Calculated properties

- barium scandium gold oxide Ba$_{2}$ScAuO$_{4}$ (space group P4/mmm, tetragonal): r2SCAN+D3(BJ)-ATM lowest Γ-point phonon frequency excluding acoustic modes (imaginary reported as negative) 72.40 1/cm, ⟨ε$_{∞}$⟩ 4.534, n$_{avg}$ (long-wavelength limit, mean over directions) 2.129, refractive index difference n$_{e}$ − n$_{o}$ 0.131
- tungsten aluminum oxide WAlO$_{4}$ (space group Cmmm, orthorhombic), -2% biaxial strain in the (001) plane: PET-OMAD-S (machine-learned potential) lowest Γ-point phonon frequency excluding acoustic modes (imaginary reported as negative) 155.0 1/cm
- CaC2-III (space group C2/m): DFT (PBEsol) lowest Γ-point phonon frequency excluding acoustic modes (imaginary reported as negative) 92.73 1/cm
- calcium cadmium copper oxide CaCdCu$_{4}$O$_{6}$ (space group Pmm2, orthorhombic), +3% biaxial strain in the (100) plane: PET-OMAD-S (machine-learned potential) lowest Γ-point phonon frequency excluding acoustic modes (imaginary reported as negative) 65.34 1/cm
- Al$_{3}$As$_{3}$Ga$_{4}$P$_{4}$ (space group R3m, rhombohedral): MACE-MPA-0 (machine-learned potential) lowest Γ-point phonon frequency excluding acoustic modes (imaginary reported as negative) 39.44 1/cm
- Ti2CuGe (space group P4/mmm), -1% biaxial strain in the (001) plane: DFT (PBEsol) lowest Γ-point phonon frequency excluding acoustic modes (imaginary reported as negative) 130.3 1/cm
- SrZnGa2Sn (space group Imm2): SevenNet-l3i5 (machine-learned potential) lowest Γ-point phonon frequency excluding acoustic modes (imaginary reported as negative) 43.06 1/cm
- cesium indium hydride CsInH$_{4}$ (space group F-43m, cubic): HSE06 hybrid DFT lowest Γ-point phonon frequency excluding acoustic modes (imaginary reported as negative) -131.3 1/cm
- strontium aluminum oxide SrAlO$_{3}$ (space group Pm-3m, cubic), +1.5% shear strain between [110] and [001]: WC lowest Γ-point phonon frequency excluding acoustic modes (imaginary reported as negative) 202.7 1/cm
- hafnium zirconium titanium nitride Hf$_{2}$ZrTi$_{3}$N$_{6}$ (space group C2/m, monoclinic): PET-MAD-S 1.6 (machine-learned potential) lowest Γ-point phonon frequency excluding acoustic modes (imaginary reported as negative) 107.0 1/cm
- MgScPdCu intermetallic (space group F-43m, cubic): HSE06 hybrid DFT lowest Γ-point phonon frequency excluding acoustic modes (imaginary reported as negative) 89.94 1/cm
- InAsS (space group P21/m), +0.8% uniaxial strain along [100]: DFT-LDA lowest Γ-point phonon frequency excluding acoustic modes (imaginary reported as negative) 32.03 1/cm
- LaCuBi2 (space group P4/nmm): PET-OMat-S (machine-learned potential) lowest Γ-point phonon frequency excluding acoustic modes (imaginary reported as negative) 11.87 1/cm
- Zr$_{2}$MoAu intermetallic (space group P4/mmm, tetragonal): DFT (PBEsol) lowest Γ-point phonon frequency excluding acoustic modes (imaginary reported as negative) 104.4 1/cm, phonon contribution to the basal-plane electrical resistivity at room temperature 29.22 micro-ohm cm, c-axis electron-phonon resistivity at room temperature 21.42 micro-ohm cm, electron-phonon coupling parameter 0.577, electron MFP at room temperature 4.725 nm
- TaPtCuAl (space group F-43m): EAM (force field) lowest Γ-point phonon frequency excluding acoustic modes (imaginary reported as negative) 111.1 1/cm
- LaNiAgGa intermetallic (space group R3m, rhombohedral), on the lattice of LaNiCuGa: SevenNet-0 (machine-learned potential) lowest Γ-point phonon frequency excluding acoustic modes (imaginary reported as negative) 91.17 1/cm
- tungsten molybdenum nitride W$_{5}$MoN$_{6}$ (space group P-62m, hexagonal): PET-OMat-S (machine-learned potential) lowest Γ-point phonon frequency excluding acoustic modes (imaginary reported as negative) 75.12 1/cm
- Cd$_{5}$Se$_{3}$Te$_{2}$ (space group Imm2, orthorhombic): DFT (PBEsol) lowest Γ-point phonon frequency excluding acoustic modes (imaginary reported as negative) 29.92 1/cm
- HfZn$_{3}$ intermetallic (space group Pm-3m, cubic): optB88-vdW lowest Γ-point phonon frequency excluding acoustic modes (imaginary reported as negative) 109.4 1/cm
- SnSi6C (space group P3m1): HSE06 hybrid DFT lowest Γ-point phonon frequency excluding acoustic modes (imaginary reported as negative) 48.14 1/cm
- BrF$_{2}$Rb (space group R-3m, rhombohedral), -2.25% biaxial strain in the (0001) plane: SevenNet-l3i5 (machine-learned potential) lowest Γ-point phonon frequency excluding acoustic modes (imaginary reported as negative) 57.28 1/cm
- Sc3Sb2S (space group P-3m1): DFT (PBEsol) lowest Γ-point phonon frequency excluding acoustic modes (imaginary reported as negative) 99.72 1/cm, phonon contribution to the basal-plane electrical resistivity at room temperature 30.97 micro-ohm cm, c-axis electron-phonon resistivity at room temperature 68.19 micro-ohm cm, electron-phonon coupling parameter 0.312, electron MFP at room temperature 6.555 nm
- As$_{3}$In$_{4}$N (space group P3m1, trigonal): MACE-MPA-0 (machine-learned potential) lowest Γ-point phonon frequency excluding acoustic modes (imaginary reported as negative) 29.35 1/cm
- titanium iron phosphide Ti$_{2}$Fe$_{3}$P$_{2}$ (space group R3m, rhombohedral), on the lattice of Ti2Ru3P2: PET-OMat-S (machine-learned potential) lowest Γ-point phonon frequency excluding acoustic modes (imaginary reported as negative) 110.7 1/cm
- BaGePRu$_{2}$ (space group I4mm, tetragonal): DFT (PBEsol) lowest Γ-point phonon frequency excluding acoustic modes (imaginary reported as negative) 97.62 1/cm, phonon contribution to the basal-plane electrical resistivity at room temperature 26.44 micro-ohm cm, c-axis electron-phonon resistivity at room temperature 16.17 micro-ohm cm, electron-phonon coupling parameter 0.256, electron MFP at room temperature 9.606 nm
- rubidium rhodium selenide RbRhSe$_{2}$ (space group R-3m, rhombohedral): r2SCAN meta-GGA lowest Γ-point phonon frequency excluding acoustic modes (imaginary reported as negative) 74.19 1/cm, orientation-averaged phonon thermal conductivity at room temperature 5.088 W/m-K, lattice thermal conductivity κ$_{⊥}$ (normal to c) at room temperature 6.285 W/m-K, c-axis phonon thermal conductivity κ$_{ph}$ at room temperature 2.692 W/m-K, isotropic average of the lattice thermal conductivity tensor at room temperature in the absence of isotopic disorder 5.168 W/m-K
- K5 P2 Rb1 (space group P3m1, no. 156): DFT (PBEsol) lowest Γ-point phonon frequency excluding acoustic modes (imaginary reported as negative) 51.02 1/cm
- C$_{2}$H$_{6}$Zn (space group P2$_{1}$/c, monoclinic), at 1 GPa: PET-OMat-S+D3(BJ) (machine-learned potential) lowest Γ-point phonon frequency excluding acoustic modes (imaginary reported as negative) 68.59 1/cm
- Be$_{3}$CdS$_{3}$Se (space group Pmm2, orthorhombic), +3% uniaxial strain along [100]: MACE-MPA-0 (machine-learned potential) lowest Γ-point phonon frequency excluding acoustic modes (imaginary reported as negative) 69.12 1/cm
- Rh$_{3}$AgGa$_{2}$ intermetallic (space group P2/m, monoclinic): SevenNet-l3i5 (machine-learned potential) lowest Γ-point phonon frequency excluding acoustic modes (imaginary reported as negative) 49.08 1/cm
- silver palladium germanide Ag$_{4}$Pd$_{4}$Ge (space group I4/mmm, tetragonal), on the lattice of Cu4Ag4Ge: MACE-MPA-0 (machine-learned potential) lowest Γ-point phonon frequency excluding acoustic modes (imaginary reported as negative) 85.17 1/cm
- Na2ZrO3 (space group C2/c): DFT (PBEsol) lowest Γ-point phonon frequency excluding acoustic modes (imaginary reported as negative) 114.4 1/cm, ⟨ε$_{∞}$⟩ 3.070, n$_{avg}$ (long-wavelength limit, mean over directions) 1.752; vs expt.: refractive index 1.8 (at 589 nm, greatest principal value)